Simulation summary

- CsHfZrTi4GaSi9Te2 (Pmm2): r2SCAN+rVV10 calculated density 5.68 g/cm³, energy above the lowest-energy combination of other phases 64 meV per atom, E<sub>coh</sub> 5.13 eV atom⁻¹, DOS at E<sub>F</sub> 0.23 per eV per atom
- In<sub>4</sub>Ga<sub>2</sub>SbAs<sub>5</sub> (#25): r²SCAN calculated density 5.51 g/cm³, energy above the lowest-energy combination of other phases 23 meV per atom, E<sub>coh</sub> 3.05 eV atom⁻¹
- AgTe (#216): r²SCAN calculated density 6.32 g/cm³, E<sub>coh</sub> 2.49 eV atom⁻¹, DOS at E<sub>F</sub> 0.856 per eV per atom; vs observed: AgTe (empressite, Pnma): density = 7.51 g/cm³ (298 K, specific gravity)
- La<sub>3</sub>Al (#139): PBEsol calculated density 6.41 g/cm³, energy above the lowest-energy combination of other phases 24 meV per atom, DOS at E<sub>F</sub> 1.27 per eV per atom; vs observed: La3Al (hexagonal, P63/mmc): density = 5.971 g/cm³ (X-ray density)
- InAs<sub>5</sub>O<sub>9</sub> (#147): r2SCAN+rVV10 calculated density 4.08 g/cm³, energy above the lowest-energy combination of other phases 113 meV per atom, E<sub>coh</sub> 4.19 eV atom⁻¹
- SrPdSn<sub>2</sub>O<sub>6</sub> (#65): r2SCAN+rVV10 calculated density 6.75 g/cm³, energy above the lowest-energy combination of other phases 43 meV per atom, E<sub>coh</sub> 5.00 eV atom⁻¹
- Sc<sub>16</sub>CdGe<sub>11</sub> (#81): r²SCAN calculated density 4.75 g/cm³, energy above the lowest-energy combination of other phases 48 meV per atom, E<sub>coh</sub> 4.71 eV atom⁻¹, DOS at E<sub>F</sub> 0.32 per eV per atom
- Ti<sub>4</sub>V<sub>2</sub>Ga<sub>2</sub>Ge<sub>4</sub>C<sub>3</sub> (#5): r²SCAN calculated density 6.08 g/cm³, energy above the lowest-energy combination of other phases 114 meV per atom, E<sub>coh</sub> 5.33 eV atom⁻¹, DOS at E<sub>F</sub> 0.37 per eV per atom
- Bi<sub>2</sub>O<sub>3</sub> (#63), non-spin-polarized: r²SCAN calculated density 8.63 g/cm³, E<sub>coh</sub> 3.87 eV atom⁻¹; vs observed: Bi2O3 (P21/c): cohesive energy = 1735.6 kJ/mol (298 K, standard enthalpy of atomisation); Bi2O3 (α, P21/c): density = 9.39 g/cm³
- Bi<sub>2</sub>S<sub>3</sub> (#70): r2SCAN+rVV10 calculated density 6.07 g/cm³, energy above the lowest-energy combination of other phases 46 meV per atom, E<sub>coh</sub> 3.27 eV atom⁻¹; vs observed: Bi2S3 (Pnma): cohesive energy = 1393.7 kJ/mol (298.15 K, enthalpy of atomisation at 298 K); Bi2S3 (bismuthinite, Pnma): density = 6.81 g/cm³ (calculated from cell, X-ray)
- KPt (#221): r²SCAN calculated density 7.99 g/cm³, energy above the lowest-energy combination of other phases 832 meV per atom, E<sub>coh</sub> 2.69 eV atom⁻¹, DOS at E<sub>F</sub> 0.47 per eV per atom
- Co<sub>3</sub>Ni<sub>2</sub>Al<sub>3</sub> (#123): r²SCAN calculated density 6.72 g/cm³, energy above the lowest-energy combination of other phases 35 meV per atom, E<sub>coh</sub> 4.72 eV atom⁻¹, DOS at E<sub>F</sub> 0.60 per eV per atom
- Hf<sub>2</sub>TaBi (#129): r²SCAN calculated density 13.07 g/cm³, energy above the lowest-energy combination of other phases 137 meV per atom, E<sub>coh</sub> 5.77 eV atom⁻¹, DOS at E<sub>F</sub> 0.76 per eV per atom
- ordered Ta<sub>7</sub>Te<sub>3.5</sub>Se<sub>9.5</sub> (#146): r2SCAN+rVV10 calculated density 8.68 g/cm³, E<sub>coh</sub> 5.39 eV atom⁻¹, DOS at E<sub>F</sub> 0.219 per eV per atom
- ThVB<sub>2</sub> (#62): r²SCAN calculated density 8.95 g/cm³, energy above the lowest-energy combination of other phases 268 meV per atom, E<sub>coh</sub> 6.14 eV atom⁻¹, DOS at E<sub>F</sub> 0.27 per eV per atom
- Li<sub>3</sub>MnAg<sub>4</sub>Sn<sub>4</sub> (#215): r²SCAN calculated density 6.30 g/cm³, energy above the lowest-energy combination of other phases 130 meV per atom, E<sub>coh</sub> 2.77 eV atom⁻¹, DOS at E<sub>F</sub> 0.38 per eV per atom
- LiCuGa2O4 (Pc): r²SCAN calculated density 5.04 g/cm³, energy above the lowest-energy combination of other phases 99 meV per atom, E<sub>coh</sub> 4.55 eV atom⁻¹
- IrAl3 (P63/mmc): r²SCAN calculated density 7.43 g/cm³, energy above the lowest-energy combination of other phases -16 meV per atom, E<sub>coh</sub> 5.22 eV atom⁻¹, DOS at E<sub>F</sub> 0.22 per eV per atom
- W<sub>2</sub>P (#129): LDA calculated density 15.52 g/cm³, energy above the lowest-energy combination of other phases 132 meV per atom, DOS at E<sub>F</sub> 0.43 per eV per atom
- Sr<sub>15</sub>Be(O<sub>2</sub>)<sub>16</sub> (#8): r2SCAN0 calculated density 4.58 g/cm³, energy above the lowest-energy combination of other phases 61 meV per atom
- Li<sub>2</sub>BaCaAl<sub>2</sub>N<sub>4</sub> (#14): r²SCAN calculated density 3.92 g/cm³, energy above the lowest-energy combination of other phases 73 meV per atom, E<sub>coh</sub> 4.44 eV atom⁻¹
- SnSiO4 (I41md): r²SCAN calculated density 5.87 g/cm³, energy above the lowest-energy combination of other phases 210 meV per atom, E<sub>coh</sub> 5.45 eV atom⁻¹
- Zr5CuGe3 (P63/mcm): r²SCAN calculated density 7.29 g/cm³, E<sub>coh</sub> 5.62 eV atom⁻¹, DOS at E<sub>F</sub> 0.666 per eV per atom
- KHgAs (#194): r2SCAN+rVV10 calculated density 6.01 g/cm³, energy above the lowest-energy combination of other phases -40 meV per atom, E<sub>coh</sub> 2.02 eV atom⁻¹, DOS at E<sub>F</sub> 0.03 per eV per atom